Simulation summary

## sphalerite (zinc sulfide), nearest-neighbor Hᵢ–V_Zn pair, charge -1, C3v symmetry, local vibrational mode: the 2nd highest of 3, a bend or wag of H across its bond to S, 2-fold degenerate
HSE06 at r²SCAN's lattice results
harmonic wavenumber for a supercell of 64 lattice sites with single-k-point sampling: 583 cm⁻¹

## α-cristobalite SiO₂(101) slab bearing 4.9 single silanols (≡Si-OH) per square nanometer of surface, band of the bend of OH bonded to Si (mixed with the Si-O stretch of OH bonded to Si; motion of the slab's own bonds; the lower in wavenumber of 2 such; one mode per cell) at the reacting site before the step O-SiMe3* + HfCl4 → O-HfCl3* + SiMe3Cl (earlier: SiMe3(NMe2) binds at O-H and loses NMe2 as HNMe2), 1.6 nm² cell
rev-vdW-DF2 results
remark: such values missed their lab check in r2SCAN+rVV10
harmonic vibrational frequency: 866 cm⁻¹

## aminated monoclinic HfO₂(001) with 3.8 bridging NH₂ and 3.8 bridging OH per nm², band of the Hf-O stretch of O bonded to Hf and Mo (mixed with the antisymmetric Hf-N stretch of NH bonded to two Hf and Mo; the higher in wavenumber of 2 such; one mode per cell) at the reacting site after the step N-H* + MoO2Cl2 → N-MoO2Cl* + HCl, 1.1 nm² cell
rev-vdW-DF2 results
remark: such values missed their lab check in r2SCAN+rVV10; the product may have lower forms; less sure, as it couples to atoms that were held
harmonic vibrational frequency: 443 cm⁻¹

## Si(100)-(2×1), with one Cl on each dimer atom, band of the Si-Cl stretch of Cl bonded to Si (the higher in wavenumber of 2 such; one mode per cell), 1.2 nm² cell
r²SCAN+rVV10 results
harmonic vibrational frequency: 589 cm⁻¹